DFT results

Si: the Si(001) surface with 1 C, 1 O and 1 H added, structure 6879d3
functional: DFT (r2SCAN)
energy referenced to the starting point: -0.38 eV